When a surface Mo atom (bonded to 10 Mo, and to 2 C of the adsorbate; 0.2 Å above the adsorbate-free surface's top heavy atom; one of 2 alike) beside intact adsorbed MgCp2 on clean (110) surface of molybdenum (coverage 0.89 × 10¹⁴ cm⁻²) is calculated with PBEsol ΔSCF on r2SCAN+rVV10 geometries (remark: its lab check passed, but had no case like this; partly dissociated, with a bond stretched by over 18%), the binding energy of the Mo 3d5/2 photoemission line (zero at the Fermi level, calibrated using one measured line) is 227.81 eV and the Mo 3d5/2 CLS relative to the substrate component is -0.09 eV.